Sr₃AsCl₃ [Pm3̄m], neutral native chlorine interstitial (Clᵢ), 28-atom cell, chemical potentials of the pure elements by PET-OMat-S (machine-learned potential) -> formation enthalpy -1.74 eV